- monoclinic ordered PdNiSi₀.₅Ge₁.₅ (Pm, #6): DFT (PBEsol) density of states within about 0.2 eV of the Fermi energy 0.294 states/eV per atom